First-principles data

LDA+SOC gives RuCu3 [P4/mmm] (+4.5% shear strain between [110] and [001]) a DOS near EF (about ±0.2 eV) of 0.798 states/eV per atom and an average Fermi velocity of 4.173 10⁵ m/s. LDA predicts that P2 Pb1 Si1 [P3m1] (under biaxial strain of -0.5% in the (0001) plane) has a DOS near EF (about ±0.2 eV) of 0.091 states/eV per atom. LDA predicts that C1 Mo1 N1 Ti1 [R3m] has a DOS near EF (about ±0.2 eV) of 0.383 states/eV per atom and an average Fermi velocity of 5.392 10⁵ m/s. r²SCAN gives Ba1 Hf1 Zn2 [P4/mmm] a DOS near EF (about ±0.2 eV) of 0.531 states/eV per atom, an average Fermi velocity of 4.745 10⁵ m/s, a GH of 31.25 GPa, a Young's modulus E in the Hill approximation of 79.11 GPa, an elastic stiffness coefficient c11 of 76.54 GPa and an elastic stiffness coefficient c12 of 44.66 GPa. PBE+SOC predicts that Co2 P1 [Fm-3m] has a DOS near EF (about ±0.2 eV) of 0.547 states/eV per atom and an average Fermi velocity of 4.692 10⁵ m/s. PBE gives FePtPdNi [Pmmm] (+2% uniaxial strain along [001], other dimensions held) a DOS near EF (about ±0.2 eV) of 0.837 states/eV per atom, an average Fermi velocity of 3.033 10⁵ m/s, an electron spin polarization in an energy window around EF of -58.51 %, a maximum local spin moment of 3.173 μ_B, an energy relative to the unstrained structure of 4.369 meV atom⁻¹ and a σ (uniaxial, tension positive) of 5.171 GPa. LDA gives Heusler TiCo₂Mn (+1.2% shear deformation between [110] and [001]) a DOS near EF (about ±0.2 eV) of 0.482 states/eV per atom, an average Fermi velocity of 2.980 10⁵ m/s, an electron spin polarization in an energy window around EF of 64.21 % and a maximum local spin moment of 3.379 μ_B. TPSS gives Ag1 Ni1 [P4/mmm] a DOS near EF (about ±0.2 eV) of 1.093 states/eV per atom, an average Fermi velocity of 3.149 10⁵ m/s, an electron spin polarization in an energy window around EF of -58.24 % and a maximum local spin moment of 0.331 μ_B. r²SCAN+SOC predicts that Nb1 Ru2 Ti1 [P4/mmm] has a DOS near EF (about ±0.2 eV) of 0.670 states/eV per atom and an average Fermi velocity of 3.788 10⁵ m/s. PBE predicts that Au1 Sb3 [P4/mmm] (remark: doubtful) has a DOS near EF (about ±0.2 eV) of 0.466 states/eV per atom and an average Fermi velocity of 10.24 10⁵ m/s. PBEsol gives Ge2Si [Fm-3m] a DOS near EF (about ±0.2 eV) of 0.499 states/eV per atom and an average Fermi velocity of 11.79 10⁵ m/s. PBEsol predicts that Pb3Ge [C2/m] (on the lattice of Sn3Ge) has a DOS near EF (about ±0.2 eV) of 0.531 states/eV per atom. PBE gives CsCl-type LiHg (uniaxial strain ∥ [110]: +1.5%, transverse dimensions constant) a DOS near EF (about ±0.2 eV) of 0.300 states/eV per atom, an average Fermi velocity of 11.93 10⁵ m/s, an energy relative to the unstrained structure of 1.106 meV atom⁻¹ and a σ (uniaxial, tension positive) of 1.373 GPa. PBE predicts that SrNi2As2 [I4/mmm] (+1.2% biaxial strain in the (001) plane) has a DOS near EF (about ±0.2 eV) of 0.591 states/eV per atom, an energy relative to the unstrained structure of 1.096 meV atom⁻¹ and an average in-plane stress (tensile positive) of 0.990 GPa. r²SCAN+rVV10 gives TaSTe [P-6m2] (on the lattice of ReSTe) a DOS near EF (about ±0.2 eV) of 0.939 states/eV per atom. PBE gives O2 Ru1 [P4₂/mnm] (uniaxial strain ∥ [001]: +1%, transverse dimensions constant) a DOS near EF (about ±0.2 eV) of 0.546 states/eV per atom.